Simulation summary

| Crystal | Symmetry | System | Method | Remark | Result |
|---|---|---|---|---|---|
| clean Co(0001) single-crystal surface | - | ordered monolayer of the phosphonic acid C11H26NO3P (R-PO(OH)2 → RPO3H* + ½ H2, R = 11-aminoundecyl), 3.81 molecules/nm², 1 per cell | BEEF-vdW on rev-vdW-DF2 geometries | not checked against measurements; uncertain by about 0.2 μB | ΔM_spin of the FM slab upon adsorption 0.1 μB per molecule |
| fluorine-terminated silicon (100) in the 2×1 reconstruction (one F at each end of every dimer) | - | one impact of a neutral 15 eV Ar atom, perpendicular incidence, impact site 0.1 Å from the centre of the largest hollow among the top atoms, path missing Si (1.2 Å below the top) by 1.89 Å and Si (2.5 Å below the top) by 0.15 Å, slab temperature 0 K, depth origin at the host's highest atom, increasing downward | r²SCAN molecular dynamics | one trajectory, not a mean | substrate kinetic energy Ek at 49.1 fs 0.82 eV; substrate kinetic energy Ek at 53.9 fs 1.87 eV; substrate kinetic energy Ek at 155.6 fs 3.17 eV; substrate kinetic energy Ek at 281.6 fs 3.47 eV; substrate kinetic energy Ek at 386.6 fs 2.19 eV; substrate kinetic energy Ek at 476.6 fs 3.90 eV |
| bare, unpassivated (001) surface of the monoclinic polymorph of HfO2 | - | C atom (bonded to H, 2 C and Ru, and to Hf of the surface; one of 2 alike) of intact adsorbed Ru(EtCp)2, at a coverage of 0.95/nm² | r²SCAN+rVV10 | the surface is metastable, as it has a lower form; partly dissociated, with a bond stretched by over 18%; a bond of the surface opens | C–H bond length 1.09 Å; shortest C–C bond length 1.42 Å; longest C–C bond length 1.45 Å; C–Ru bond length 2.31 Å; distance from adsorbate C to the bonded surface Hf atom 2.51 Å; height above the topmost non-hydrogen atom of the adsorbate-free surface 1.1 Å |
| amorphous phase of In-Ga-Zn-O with 2:1:3 cation stoichiometry | - | Zn atom (bonded to 4 O; 2.57 Å from the defect) at an O vacancy holding two H (charge +2; as one H on metal and a hydroxyl; the missing O was bonded to 2 In and 2 Zn; nearest metals In at 2.1 Å, In at 2.2 Å, Zn at 2.6 Å, Zn at 3.1 Å and Zn at 3.2 Å) | r²SCAN | such values missed their lab check; a learned potential made the glass | zinc-67 quadrupolar coupling C_Q -22.8 MHz; electric-field-gradient (EFG) asymmetry η 0.86 |
| H diffusion along the coincidence interface of Ru(0001) with β-Si3N4(0001) | - | periodic interface cell with 25:3 surface cells, 30° between the lattices, Si3N4 strain 2.6% × 2.6% | r²SCAN | this method missed its lab check; an idealized interface | total activation energy for diffusion along [2-1-10] 0.93 eV; total activation energy for diffusion along [01-10] 0.93 eV; activation energy in the easiest direction minus the bulk value 0.41 eV; activation enthalpy of s·δ·Dgb relative to volume diffusion, lowest-energy direction -0.31 eV |
| hexagonal GaN | - | substitutional Ir impurity at the Ga site, charge +2, atom: Ga with 4 N at 1.92 to 2.02 Å, 3.2 Å from the defect | HSE06 ΔSCF on r²SCAN geometries | such values missed their lab check, which had only other elements | Ga 2p BE shift vs. pristine crystal 0.88 eV |
| IrAl | No. 221 | vacancy-mediated Pt diffusion, on the Ir sublattice, in a pair with one Ir vacancy | optB86b-vdW on r²SCAN geometries | the same calculation in r2SCAN missed its lab check; an upper bound | activation energy for diffusion with a frozen-in vacancy concentration 4.29 eV |
| Rh(CH2CHCH2)(CO)2 adsorbed on O-precovered Rh(111) with 7.9 O atoms per nm² | - | slab cell with a surface area of 1.01 nm² | rev-vdW-DF2 | the layer rearranges into a higher form than its reference, and a lower one may exist; the search may have missed a lower arrangement of the layer | shortest Rh-Rh bond length at the adsorbate/surface interface 2.59 Å; closest C(ads)–Rh(surf) contact 1.99 Å; maximum Rh–C bond distance in the adsorbate 2.20 Å; C–C bond length in the adsorbate 1.41 Å; d(C–O) in the adsorbate 1.17 Å |
| AlH(CH3)2(ads) → AlH(CH3)(ads) + CH3(ads) on the Al-terminated (100) surface of RuAl at a PF3 precoverage of 1.9 nm⁻² | - | slab cell with a surface area of 1.07 nm² | r²SCAN+rVV10//rev-vdW-DF2 | the same calculation in rev-vdW-DF2 missed its lab check on clean surfaces' barriers | reverse barrier referenced to the products adsorbed separately 0.27 eV; apparent activation energy relative to the gas-phase reactant -1.49 eV; ETS(covered) − ETS(clean), both relative to the gas phase -0.07 eV |
| phosphosilicate glass with one P to eight Si (modelled as Si32P4O74) | - | reaction Si-O + CH3OH → Si-OCH3 + H-O of one molecule with one Si-O bond, at one 1.61 Å bond picked as typical, with the attacked Si bonded to 4 O, and the leaving O to 2 Si at an angle of 162° to the bond | r²SCAN on r²SCAN+rVV10 geometries | not checked against measurements; the glass is a bond-switching model | ΔE(free molecule + empty glass → pre-reaction complex) -0.15 eV |
| H3O⁺-assisted acid hydrolysis of the Ge-Ge σ bond in GeH(GeH3)2-GeH3 in water (cluster model of germanium) | - | 3 extra explicit H2O, [etchant] = 1 M, dissociative mechanism | LC-ωPBE-D3(BJ)/SMD//B3LYP-D4 | this method missed its lab check; no saddle was found, so a constrained structure stands in for it | Gibbs free energy of TS2 (Ge–O bond formation) relative to the separated reactants at 25 °C 149.5 kJ/mol |
| bare α-Al2O3(1-102) | - | etch step (*Cl)2(*O)2AlCl → the surface without it + AlCl3(g) (AlCl3 leaving; once the site has reacted with 3 HCl), 1.22 nm² cell | HSE06-D3(BJ)//r²SCAN+rVV10 | other bonds change too | computed HOMO–LUMO gap of the thin slab after the step (including surface states, any gaseous product removed) 5.69 eV; vacuum-aligned highest occupied level of the product slab, free of gaseous products -7.09 eV; vacuum-referenced energy of the slab's lowest unoccupied state after reaction and desorption of any volatile product -1.40 eV |
| reaction AlH3(N(CH3)3)* → AlH3* + N(CH3)3* on Al-terminated Al3Ti(110) precovered with 3.6 CH3CH(CH3)O per nm² | - | slab cell with a surface area of 1.4 nm² | harmonic transition-state theory on r²SCAN+rVV10//rev-vdW-DF2 | the same calculation in rev-vdW-DF2 missed its lab check on clean surfaces' barriers; the layer rearranges into a higher form than its reference, and a lower one may exist; the barrier may be far too high, as the top wasn't joined to the reactant; no saddle, as the path falls straight to the products; may be too fast, as any rise to the separated fragments isn't counted | log10 of the rate constant of the forward reaction in s⁻¹ at 200 °C 5.8; log10 of the rate constant of the forward reaction in s⁻¹ at 300 °C 7.1; log10 of the rate constant of the forward reaction in s⁻¹ at 400 °C 7.9; log10 of the reactive sticking probability at 300 °C, assuming no blocking by the layer -3.2 |
| isolated Zn adatom at a close-packed step edge of Ta(110) | - | - | r²SCAN+rVV10 | the program warned about an electronic state; the slab's magnetism may be an artefact | energy at the lower step edge relative to the terrace -0.500 eV |
| Mg and Hf co-doped wurtzite GaN (16.7% and 16.7% of cation sites, respectively) | - | biaxially strained (+2%) (0001) film, single Ga32Mg8Hf8N48 SQS, coherent polarization reversal through the layered hexagonal phase | r²SCAN+rVV10 | not checked against measurements | polarization switching barrier 245.1 meV per formula unit; energy of the polarization-reversed state with respect to the starting state, for a fixed dopant arrangement -0.7 meV per formula unit; half the switched polarization along c 110.5 μC cm⁻² |
| amorphous InZnO_x (In/Zn = 1/1) | - | O atom (bonded to 3 In and 1 Zn at 1.95 to 2.18 Å), non-defective cell, melt-quench realization 7 | r²SCAN | such values missed their lab check; a learned potential made the glass; the sign means little, as η is near 1 | C_Q(¹⁷O) -1.61 MHz; electric-field-gradient (EFG) asymmetry η 0.95 |
| TiSi2 | No. 63 | C49, axes ordered a < c < b, [010] uniaxial tension, transverse and shear stresses relaxed | r²SCAN | this method missed its lab check | ideal tensile strength σ_ideal at the first Cauchy stress maximum 22.0 GPa; theoretical strength as a fraction of the modulus of elasticity E 0.123 |
| a W vacancy near the interface of amorphous HfO2 on monolayer WSe2 | - | 3.2 Å into the monolayer WSe2 from interface 2, at a site bonded to 6 Se, Fermi level at the VBM of monolayer WSe2, against bcc W | HSE06+D3(BJ) | one site in one model; a hybrid's energy for a metal is a doubtful reference; not checked against measurements | formation energy of the defect with charge q = +1 5.97 eV; formation energy of the defect with charge q = 0 5.88 eV |
| ordered Mg0.5Zn0.5Se | No. 115 | substitutional vanadium impurity at the Mg site, chemically ordered alloy | DD-RSH-CAM | this method missed its lab check | highest stable charge q 1 e; lowest stable net charge 0.00 e |
| interface-adjacent O interstitial in the Al2O3/GaN(0001) heterostructure | - | 0.1 Å into the amorphous Al2O3 from interface 2, the N face, (000-1), of GaN against Al2O3, bonded to 3 Al at charge 0, bonded to 3 Al at charge -2 | HSE | one site in one model; the defect moves or rebonds away from this site; its depth differs with its charge | integrated spin density in charge state -2 0.00 μ_B; O–Al bond length, the shortest bond of the O atom, in charge state -2 1.837 Å; intrinsic atomic orbital (IAO) partial charge of O in charge state -2 -0.88 e |
| 1L-SnTe in the SnS-type phase | - | at +2% strain along the zigzag axis with the other axis held, in a form that is relaxed from a start with the two planes slid opposite ways, and the metals close together between the chalcogens, on the polar form's lattice | LDA | not checked against measurements; the gap closes, so it's sensitive to the k-mesh; it has no polar well | energy relative to the polar phase 299.91 meV per 4-atom cell |
| ordered Hf0.5Zr0.5O2 | No. 7 | substitutional C impurity at the O site paired with a substitutional Sc impurity at the Hf site, polar orthorhombic phase, Hf and Zr in alternate (001) planes, charge +2, spin 1/2, on the O site with 1 Hf and 2 Zr at a mean 2.11 Å, about C1 symmetry, nucleus: O with 1 C at 1.41 Å, 2 Zr at 2.19 to 2.35 Å and 1 Hf at 2.25 Å, 1.41 Å from the atom with the most spin | HSE | - | principal component of A(¹⁷O) with the smallest absolute value 3.29 MHz; ¹⁷O A-tensor eigenvalue of intermediate magnitude 4.80 MHz; ¹⁷O principal hyperfine coupling constant (largest in magnitude) -29.2 MHz; core contribution to the ¹⁷O Fermi contact term 7.35 MHz |
| Ruddlesden-Popper-type Sr4Zr3O10 | - | (001) epitaxial film at a biaxial misfit strain of +2%, P21/c phase | DD-PBE0 on r²SCAN+rVV10 geometries | not checked against measurements; the Ruddlesden-Popper cell can't hold tilts that may lower it | computed band-gap energy 5.64 eV |
| V_O with added H near the a-SiO2/a-InGaZnO4 interface | - | distance from interface 2 into the amorphous InGaZnO4: 3.1 Å | HSE | one site in one model; a lower structure may be missing; the passivant doesn't stay bonded at the defect; an unsure charge correction; its depth differs with its charge; not checked against measurements | ΔE of the passivation reaction with H2 molecules as reference, EF = midgap of a-InGaZnO4 (ΔE < 0 exothermic) -1.62 eV |
| α-quartz SiO2 | P3221 | C on Si's site next to interstitial Li, in its lowest form at each charge | DD-r²SCAN | not checked against measurements | V_rel (q = -1, EF = VBM) 23.8 Å^3; relaxation volume of the defect with charge -1, electron chemical potential at the CBM 3.1 Å^3; strain derivative of the defect formation energy, dE_f/dε, for biaxial tension in the (001) plane, q = -1, EF at the VBM -185 meV/%; strain derivative of the defect formation energy for uniaxial stress along [100] (tensile strain positive), charge state -1, EF at the VBM, minimum over defect orientations -104 meV/%; maximum strain derivative of the defect formation energy over orientations, uniaxial tension along [100], charge state -1, Fermi level at the VBM -40 meV/% |
| reaction Ru(C6H6)(tmm)* → Ru(CH2C(CH)CH2)(C6H6)* + H* on Ru(0001) precovered with 7.5 NH per nm² | - | 1.59 nm² cell, tmm: trimethylenemethane | r²SCAN+rVV10//rev-vdW-DF2 | the same calculation in rev-vdW-DF2 missed its lab check on clean surfaces' barriers; the layer has a lower arrangement that the search missed; any barrier to entering the layer is left out | apparent activation energy relative to the gas-phase reactant -0.50 eV |
| tetragonal SrTiO3 | - | substitutional Os impurity at the Ti site, charge +2, spin 1, about C1 symmetry, nucleus: Os with 6 O at 1.87 to 1.96 Å, part of the defect and with the most spin | DD-PBE0 on HSE06 geometries | transition-metal guests' couplings missed their lab check; some of the distortion may be the host's own; the orbital term is left out, and may be large; the isotropic part lacks core polarization | b(¹⁸⁹Os) (with A∥ = a + 2b) 37.3 MHz |
| Mo | No. 229 | random distribution of Nb on the Mo sublattice, c = 12.0/100 per lattice site, no phonons, direction-averaged | r²SCAN + Kubo-Greenwood on PBEsol geometries | - | ρ_res 3.1 μΩ cm; concentration-normalised residual resistivity of the defects 0.26 μΩ cm per % of sites |
| amorphous phase of In-Ga-Zn-O with 3:2:1 cation stoichiometry | - | O atom (neighbours Zn at 1.99 Å (which has 4 O), In at 2.07 Å (6 O), In at 2.11 Å (6 O), In at 2.61 Å (5 O); 2.44 Å from the defect) at interstitial H (charge -1; as H on metal; nearest metals In at 1.8 Å, In at 1.9 Å, Zn at 3.0 Å, In at 3.2 Å and Ga at 3.2 Å) | HSE06 on r²SCAN geometries | such values missed their lab check; a learned potential made the glass; usually not the lowest form at this charge; includes a lasting rearrangement of the glass | C_Q(¹⁷O) -3.77 MHz; electric-field-gradient (EFG) asymmetry η 0.75 |
| Be atom occupying an Hf site in amorphous Hf41Si11N48 | - | averaged over sites | RPBE on r²SCAN geometries | not checked against measurements; a learned potential made the glass | E_sub (vs. bulk Be and bulk Hf) 1.76 eV |
| gaseous VCp(OH)⁺ | - | triplet, cation of: (cyclopentadienyl)(hydroxo)vanadium | r²SCAN-D4//ωB97X-D3(BJ) | the singlet is spin-contaminated, so the true gap is probably about twice this | relative electronic energy of the singlet (triplet = 0) 0.12 eV |
| Mo3Al | Pm-3n | randomly placed interstitial O atoms, 12.0 per 100 lattice sites | r²SCAN on PBEsol geometries | - | electronic density of states at the Fermi energy, N(EF) 0.49 states/(eV atom) |